HISS gives ordered Nb2WSi1.5Ge0.5 [Cm, No. 8] (remark: doubtful: it includes the strain energy of another functional's geometry) a total energy with respect to the Amm2-ordered phase of 1.279 meV per atom.
MACE-MPA-0 (machine-learned potential) gives Co2RuNiCu3 [Fmm2, No. 42] (I4mm ordered phase, 40% dissimilar pairs) a total energy with respect to the Amm2-ordered phase of 2.310 meV per atom.
MS-B86bl gives Nb3VAu2 [P-1, No. 2] (remark: doubtful: it includes the strain energy of another functional's geometry) a total energy with respect to the Amm2-ordered phase of 3.822 meV per atom.
HSE predicts that B2PN [Pm, No. 6] (remark: doubtful: it includes the strain energy of another functional's geometry) has a total energy with respect to the Amm2-ordered phase of 7.928 meV per atom.
rev-vdW-DF2 predicts that PbSnTe2 [P-1, No. 2] (ordered P-1 structure) has a total energy with respect to the Amm2-ordered phase of 1.294 meV per atom.
HSE12s predicts that HfZr2Pt2NiAl3 [Cm, No. 8] (remark: doubtful: it includes the strain energy of another functional's geometry) has a total energy with respect to the Amm2-ordered phase of -13.81 meV per atom.
vdW-DF-cx predicts that YSc3Sb3Te [Imma, No. 74] (remark: doubtful: it includes the strain energy of another functional's geometry) has a total energy with respect to the Amm2-ordered phase of 14.50 meV per atom.
RPA@PBEsol predicts that Fe2CoNiB4 [Cm] (remark: doubtful: it includes the strain energy of another functional's geometry) has a total energy with respect to the Amm2-ordered phase of 2.536 meV per atom.